First-principles data

## (301) ClF<sub>47</sub>Mo<sub>8</sub> surface in I4mm
r²SCAN+rVV10 results
specific surface energy: 0.0 J m-2

## neodymium gallium antimonide NdGaSb<sub>2</sub> in I-42d
a search for surface states (r²SCAN+rVV10, from the crystal's gap and with no slab) results
remark: with no slab calculated; 4f levels left out
surface band gap (semilocal DFT): 0.00 eV